Computed values

Q: What does r²SCAN+rVV10 give for BLi$_3$O$_3$ [P6$_3$/m, #176]?
A: The magnetic moment is 0.00 μB per atom.

Task: estimate the PBEsol result for TiN: the TiN(001) surface with 1 Cl and 2 H added, and 1 N removed, structure a6bad6.
Answer: energy from the start -2.90 eV

Task: estimate the r²SCAN+rVV10 result for the chromium tungsten oxide CrW$_3$O$_{12}$ [P1, #1] (nonmagnetic calculation).
Answer: computed band gap 1.86 eV

Q: What does r²SCAN give for Pt on 2-plane MgS on GaP(110)?
A: The electron barrier is 1.87 eV.

Task: estimate the GGA-PBE result for the HS–Si(μ-NH)Si–Br surface dimer (strain ε = +0.5%).
Answer: strain and crowding energy 0.75 eV per dimer and ionisation energy 5.03 eV

Q: What does r²SCAN give for Ni$_3$Cu$_2$Be$_5$Ga$_2$ intermetallic [I4mm, #107]?
A: The formation energy is -0.26 eV per atom.

Q: What does r²SCAN+rVV10 give for the (110) surface plane of lithium barium arsenide Li$_4$Ba$_3$As$_4$ [Immm, #71]?
A: The ionization energy is 2.52 eV.

Q: What does HSE give for HfO$_2$ at Δμ(O) = −4 eV with an atom missing from a fourfold-coordinated site adjacent to titanium (remark: Fermi level 2 eV below the conduction edge)?
A: The formation energy is 2.34 eV.

Task: estimate the r²SCAN result for the cesium niobium selenide CsNb$_2$Se$_4$ [Pmm2, #25].
Answer: volume 28.1 Å³ per atom

Q: What does r²SCAN+rVV10 give for antiperovskite CLa$_3$Pb?
A: The formation energy is -0.58 eV per atom.

Q: What does r²SCAN, against HSE06's band edges give for Sc on Si's site in AlSi34BC34N2 [P3m1]?
A: The defect's acceptor level, above the valence-band top is 0.59 eV and the defect's deepest level, from the nearer band edge is 0.59 eV.

Task: estimate the r²SCAN result for Cu2TiGeS4 [Cm].
Answer: formation energy -0.72 eV per atom

Q: What does HSE06 defect energies in mass action give for As-doped WSe$_2$ (10^19.85 cm⁻³) grown at 600 °C with an anion share of 0.15?
A: The log10 of the holes per cm³ is 18.90 and the supersaturation is 0.375 eV.

Task: estimate the r²SCAN result for SrN2 [I4/mmm].
Answer: magnetic moment 0.00 μB per atom

Task: estimate the GGA-PBE result for K$_3$Ba$_5$Au$_{10}$Sn$_2$ intermetallic [R$\bar{3}$m, #166] (nonmagnetic calculation).
Answer: volume 34.8 Å³ per atom

Task: estimate the r²SCAN result for BaGeSi3O9 [P-6c2].
Answer: formation energy -2.87 eV per atom

Q: What does RPBE give for the (114) surface of La3Au4Ge4 [Immm]?
A: The adsorption energy of H by RPBE is -0.14 eV.

Task: estimate the r²SCAN+rVV10 result for the (101) surface plane of Ge$_2$PtSiTh [I4mm, #107].
Answer: surface energy 1.30 J/m²

Q: What does r²SCAN+rVV10 give for NaTl2ScF6 [Fm-3m]?
A: The formation energy is -3.14 eV per atom.

Task: estimate the vdW-DF-cx result for the (20$\bar{1}$) surface plane of ClSeSr [C2/m, #12].
Answer: surface energy 0.18 J/m²

Task: estimate the r²SCAN+rVV10 result for the potassium copper niobium selenide K$_2$CuNbSe$_4$ [Fddd, #70].
Answer: density 4.03 g/cm³, energy above competing phases 8 meV/atom and cohesive energy 4.02 eV/atom

Task: estimate the GGA-PBE result for the (112) surface plane of barium nickel sulfide BaNiS$_2$ [P4/nmm, #129] (nonmagnetic calculation).
Answer: work function 4.12 eV

Q: What does r²SCAN give for scheelite-type CaMoO4 [I41/a]?
A: The electronic permittivity by r2SCAN is 3.75.

Task: estimate the the study of a defect (r²SCAN, against HSE06's band edges, with one trapped carrier's self-interaction removed) result for Li substituting for Mg ($\mathrm{Li_{Mg}}$) in H$_{24}$Mg$_{10}$Os$_4$Si [I4/m, #87].
Answer: defect's formation energy in mid-gap, under the growth that favours it 0.48 eV